| Compound | Space group | Method | Result |
|---|---|---|---|
| triclinic C10H20CuN2O4 | P1 | r2SCAN+rVV10 | 2p orbital population per C atom (occupied states) 2.7; carbon 2p band centre (filled states only, valence band top at zero) -5.29 eV; 2p orbital population per O atom (occupied states) 4.7; oxygen 2p band centre (filled states only, valence band top at zero) -4.04 eV |
| orthorhombic La6SiSn2 | Amm2 | r2SCAN meta-GGA | 5d orbital population per La atom (occupied states) 2.2; occupied La 5d band center relative to the Fermi level -1.34 eV; 4f orbital population per La atom (occupied states) 0.1; occupied La 4f band center relative to the Fermi level -0.99 eV; 5s orbital population per Sn atom (occupied states) 1.3; occupied Sn 5s band center relative to the Fermi level -6.90 eV |
| tetragonal Au2Y2Zn | P4/mbm | r2SCAN meta-GGA | 4d orbital population per Y atom (occupied states) 2.3; occupied Y 4d band center relative to the Fermi level -2.45 eV; 5d orbital population per Au atom (occupied states) 9.6; occupied Au 5d band center relative to the Fermi level -5.25 eV; 3d orbital population per Zn atom (occupied states) 10; occupied Zn 3d band center relative to the Fermi level -7.10 eV |
| hexagonal NiSb3Ti5 | P63/mcm | r2SCAN meta-GGA | 3d orbital population per Ti atom (occupied states) 3.1; occupied Ti 3d band center relative to the Fermi level -1.71 eV; 3d orbital population per Ni atom (occupied states) 8.8; occupied Ni 3d band center relative to the Fermi level -2.19 eV; 5s orbital population per Sb atom (occupied states) 1.5; occupied Sb 5s band center relative to the Fermi level -10.48 eV |
| tetragonal MnNbTa2 | P4/mmm | r2SCAN meta-GGA | 5d orbital population per Ta atom (occupied states) 4.0; occupied Ta 5d band center relative to the Fermi level -2.24 eV; 4d orbital population per Nb atom (occupied states) 4.3; occupied Nb 4d band center relative to the Fermi level -1.95 eV; 3d orbital population per Mn atom (occupied states) 5.9; occupied Mn 3d band center relative to the Fermi level -1.72 eV |
| monoclinic GaLa4SSe2 | P2/m | r2SCAN+rVV10 | 5d orbital population per La atom (occupied states) 2.0; occupied La 5d band center relative to the Fermi level -2.70 eV; 4f orbital population per La atom (occupied states) 0.2; occupied La 4f band center relative to the Fermi level -2.22 eV; 4s orbital population per Ga atom (occupied states) 1.2; occupied Ga 4s band center relative to the Fermi level -5.55 eV |
| orthorhombic Cu2GaPt | Pmmn | r2SCAN meta-GGA | 4p orbital population per Ga atom (occupied states) 2.5; occupied Ga 4p band center relative to the Fermi level -4.43 eV |
| rhombohedral AlAu4Ga2Y | R-3m | r2SCAN meta-GGA | 4d orbital population per Y atom (occupied states) 2.2; occupied Y 4d band center relative to the Fermi level -2.76 eV; 5d orbital population per Au atom (occupied states) 9.6; occupied Au 5d band center relative to the Fermi level -5.35 eV; 4s orbital population per Ga atom (occupied states) 1.3; occupied Ga 4s band center relative to the Fermi level -6.61 eV |
| monoclinic As2Cu3KO10 | C2/m | r2SCAN meta-GGA | 3p orbital population per K atom (occupied states) 6.0; potassium 3p band centre (filled states only, valence band top at zero) -11.65 eV; 3d orbital population per Cu atom (occupied states) 9.1; copper 3d band centre (filled states only, valence band top at zero) -2.90 eV; 4s orbital population per As atom (occupied states) 0.5; arsenic 4s band centre (filled states only, valence band top at zero) -9.17 eV |
| orthorhombic MnNaSSe | Pmmn | r2SCAN meta-GGA | 3d orbital population per Mn atom (occupied states) 5.2; manganese 3d band centre (filled states only, valence band top at zero) -3.18 eV; 4p orbital population per Se atom (occupied states) 4.9; selenium 4p band centre (filled states only, valence band top at zero) -2.41 eV; 3p orbital population per S atom (occupied states) 5.0; sulfur 3p band centre (filled states only, valence band top at zero) -2.89 eV |
| triclinic C12H12N2O6 | P-1 | r2SCAN+rVV10 | 2p orbital population per C atom (occupied states) 2.5; carbon 2p band centre (filled states only, valence band top at zero) -5.34 eV; 1s orbital population per H atom (occupied states) 0.6; hydrogen 1s band centre (filled states only, valence band top at zero) -6.61 eV; 2p orbital population per O atom (occupied states) 4.6; oxygen 2p band centre (filled states only, valence band top at zero) -3.92 eV |
| C16H11NO3 | P-1 | r2SCAN+rVV10 | 2p orbital population per N atom (occupied states) 3.6; nitrogen 2p band centre (filled states only, valence band top at zero) -6.70 eV |
| monoclinic Ba3Ir4Zn2 | C2/m | r2SCAN meta-GGA | 5p orbital population per Ba atom (occupied states) 6.0; occupied Ba 5p band center relative to the Fermi level -13.93 eV; 5d orbital population per Ir atom (occupied states) 8.3; occupied Ir 5d band center relative to the Fermi level -2.69 eV; 3d orbital population per Zn atom (occupied states) 10; occupied Zn 3d band center relative to the Fermi level -7.48 eV |
| orthorhombic Ga2GeS4 | Cccm | r2SCAN meta-GGA | 3p orbital population per S atom (occupied states) 4.6; sulfur 3p band centre (filled states only, valence band top at zero) -2.27 eV |
| BaAgAl6 | P4/mmm | r2SCAN meta-GGA | 5p orbital population per Ba atom (occupied states) 5.9; occupied Ba 5p band center relative to the Fermi level -13.44 eV; 4d orbital population per Ag atom (occupied states) 9.7; occupied Ag 4d band center relative to the Fermi level -6.26 eV; 3p orbital population per Al atom (occupied states) 2.3; occupied Al 3p band center relative to the Fermi level -3.05 eV |
| Sr3Au2In9 | Immm | r2SCAN meta-GGA | 5d orbital population per Au atom (occupied states) 9.7; occupied Au 5d band center relative to the Fermi level -4.75 eV; 5s orbital population per In atom (occupied states) 1.2; occupied In 5s band center relative to the Fermi level -5.74 eV; 5p orbital population per In atom (occupied states) 2.3; occupied In 5p band center relative to the Fermi level -2.86 eV |
| orthorhombic AlCa | Pmmn | r2SCAN meta-GGA | 3p orbital population per Al atom (occupied states) 2.9; occupied Al 3p band center relative to the Fermi level -2.20 eV |
| cubic BBiY3 | Pm-3m | r2SCAN+rVV10 | 4d orbital population per Y atom (occupied states) 2.0; occupied Y 4d band center relative to the Fermi level -2.18 eV; 2p orbital population per B atom (occupied states) 2.6; occupied B 2p band center relative to the Fermi level -1.70 eV; 6s orbital population per Bi atom (occupied states) 1.6; occupied Bi 6s band center relative to the Fermi level -11.53 eV |
| monoclinic AlAu6Sn | C2/m | r2SCAN meta-GGA | 5d orbital population per Au atom (occupied states) 9.7; occupied Au 5d band center relative to the Fermi level -4.63 eV; 3p orbital population per Al atom (occupied states) 2.3; occupied Al 3p band center relative to the Fermi level -4.52 eV; 5s orbital population per Sn atom (occupied states) 1.7; occupied Sn 5s band center relative to the Fermi level -6.82 eV |
| orthorhombic NiRh5Ti2 | Pbam | r2SCAN meta-GGA | 3d orbital population per Ti atom (occupied states) 2.8; occupied Ti 3d band center relative to the Fermi level -2.46 eV; 3d orbital population per Ni atom (occupied states) 8.8; occupied Ni 3d band center relative to the Fermi level -1.87 eV; 4d orbital population per Rh atom (occupied states) 8.2; occupied Rh 4d band center relative to the Fermi level -2.92 eV |
| Li5TlO4 | P42/nmc | r2SCAN meta-GGA | 6s orbital population per Tl atom (occupied states) 0.9; thallium 6s band centre (filled states only, valence band top at zero) -4.97 eV; 6p orbital population per Tl atom (occupied states) 0.9; thallium 6p band centre (filled states only, valence band top at zero) -2.19 eV; 2p orbital population per O atom (occupied states) 5.3; oxygen 2p band centre (filled states only, valence band top at zero) -1.22 eV |
| YbFe4Al8 | I4/mmm | r2SCAN meta-GGA | 3p orbital population per Al atom (occupied states) 2.2; occupied Al 3p band center relative to the Fermi level -3.79 eV |
| cubic CuInNiRh | F-43m | r2SCAN meta-GGA | 5s orbital population per In atom (occupied states) 1.2; occupied In 5s band center relative to the Fermi level -6.47 eV; 5p orbital population per In atom (occupied states) 2.3; occupied In 5p band center relative to the Fermi level -3.61 eV |
| tetragonal AuBa7Bi2O2 | I4/mmm | r2SCAN+rVV10 | 6p orbital population per Bi atom (occupied states) 4.8; occupied Bi 6p band center relative to the Fermi level -1.97 eV; 2p orbital population per O atom (occupied states) 5.3; occupied O 2p band center relative to the Fermi level -4.02 eV |